crystal & space group & theory & softest optical mode frequency at q = 0 (negative if unstable) [cm^-1] \\
\hline
HfZr2GeS8 & P-4m2 & MACE-MPA-0 (machine-learned potential) & -39.70 \\